DFT-HSE06 run on m-HfO2, W–Si complex (W_Hf–Si_Hf), net spin 1 μB at charge +1 and 2 μB at charge 0, in a metastable form at charge +1 (remark: the host also self-traps holes; such energies were too low in their lab check) finished: vertical transition energy for radiative hole capture, initial charge state 0 = 2.44 eV, vertical optical transition energy for hole ionization at q = +1 = 4.28 eV